DFT results

AgInTeSe (Cc) (temperature: 300, bands: hse06, carriers: holes, doping: 19) was studied in r²SCAN's bands fitted to HSE06's (with spin-orbit coupling), where its Eg used (HSE06+SOC) equals 0.81 eV.
Within r²SCAN's bands fitted to HSE06's (with spin-orbit coupling), Ba3Mo2O9 (R-3c) is found to have an Eg used (HSE06+SOC) of 4.21 eV.